| Crystal | System | Method | Remark | Sole stable charge state within the InAs band gap [e] |
|---|---|---|---|---|
| an In dangling bond (backed by two As and one O) with added F near the interface of Al2O3 on In-terminated InAs(001) | 0.5 Å into the InAs from interface 2, the lower cation-terminated (001) face of InAs against Al2O3 | HISS | one site in one model; shallow levels aren't counted; a lower structure may be missing; the passivant also bonds to other atoms; includes a wider rearrangement of the stack | 0.00 |
| an In vacancy near the interface of HfO2 on In-terminated InAs(001) | 6.7 Å into the InAs from interface 2, the lower cation-terminated (001) face of InAs against HfO2, at a site bonded to 4 As | r²SCAN | one site in one model; shallow levels aren't counted; the defect moves or rebonds away from this site | 1 |